{"formula": "La1 O6 Sr2 Ta1", "sg": "C2/m", "xc": "SevenNet-0 (machine-learned potential)", "polycrystalline shear modulus in the Voigt-Reuss-Hill approximation [GPa]": 47.72, "polycrystalline Young's modulus (Hill) [GPa]": 126.4, "highest Γ-point phonon frequency of the simulation cell [cm^-1]": 738.8, "Poisson's ratio from the Hill-averaged bulk and shear moduli": 0.325, "longitudinal sound velocity v_l (polycrystalline) [km s⁻¹]": 5.392, "aggregate shear-wave velocity V_S [km s⁻¹]": 2.746}
{"formula": "Al2 Mg1 Se4", "sg": "I4̄", "xc": "PET-OMat-S (machine-learned potential)", "polycrystalline shear modulus in the Voigt-Reuss-Hill approximation [GPa]": 19.92, "polycrystalline Young's modulus (Hill) [GPa]": 49.87, "elastic constant C11 [GPa]": 50.01, "elastic constant C12 [GPa]": 20.85, "elastic constant C13 [GPa]": 27.66, "elastic constant C33 [GPa]": 49.58}